DFT results

1. Zr3N in R-3c: GGA-PBEsol K0 142 GPa
2. LiPtIn2 in Fm-3m: PET-OMAD-S (machine-learned potential) K0 94 GPa
3. PbCu2O3 in Cmmm: PET-OMat-S (machine-learned potential) K0 99 GPa
4. AlN in F-43m: MEAM (force field) K0 239 GPa [measured: AlN (wurtzite, P63mc): bulk modulus = 210 GPa (derived from measured elastic constants)]
5. Al2NP in P3m1: r²SCAN K0 122 GPa
6. Cd3ZnS3Se in Imm2: Stillinger-Weber (force field) K0 65 GPa
7. Au2Ni3In2 in Cm: MACE-MPA-0 (machine-learned potential) K0 90 GPa
8. KScRu2O6 in P4/mmm: MACE-MPA-0 (machine-learned potential) K0 187 GPa
9. YScInN3 in P3m1: PET-OMAD-S (machine-learned potential) K0 176 GPa
10. BN in P63/mmc: rVV10 K0 135 GPa [measured: bulk modulus = 36.5 GPa (hexagonal (graphite-like), 300 K)]
11. γ′-Fe4C: MACE-MPA-0 (machine-learned potential) K0 231 GPa
12. Na2TaNbO6 in R3: MACE-MPA-0 (machine-learned potential) K0 111 GPa